Simulation summary

SiSSe in I4̄m2, no. 119 by TASK → computed E_gap 2.13 eV
C₉H₈BrNO in P1̄, no. 2, P = 2 GPa by HSE06+D3(BJ) → computed E_gap 3.95 eV